compound  space group  case  measured  theory  remark  result
ZnHgCdS3  Cm, No. 8  -  -  Stillinger-Weber (force field)  -  atomic volume 23 A^3/atom
Tl2O  R-3m, No. 166  -  -  rVV10  -  hole eff. mass (directional harmonic avg.) 0.152 m_0
alpha-cristobalite SiO2(001) surface  P41212, No. 92  7.1 Å thick film  SiO2 (amorphous): mean surface energy = 0.259 J/m² (296 K, surface in air, HF solution calorimetry)  PW91  doubtful: it includes the strain energy of another functional's geometry  surface energy per unit area 1.9 J/m^2
SrBaS2O6  Pm, No. 6  -  -  LDA  -  calculated maximum bandgap in the neighbourhood of the Fermi energy 4.284 eV; calculated electronic gap between occupied and empty levels 4.284 eV